Calculated properties

We ran r2SCAN meta-GGA on Cu3AlS4 [I-42m, tetragonal] and found that its G-modulus is 23 GPa and its Young modulus is 63 GPa.